DFT results

- Sr$_{3}$Pd$_{2}$Bi$_{4}$ (C2/m): r²SCAN+rVV10 absorption cross section per particle volume (C$_{abs}$/V) for a small sphere immersed in water, 400 to 700 nm 14 μm²/μm³, absorption cross section per particle volume (C$_{abs}$/V) for a small sphere immersed in water, 700 to 1350 nm 3.5 μm²/μm³
- TaV2MoO6 (R3): r²SCAN+U cell volume per atom 11 Å³/atom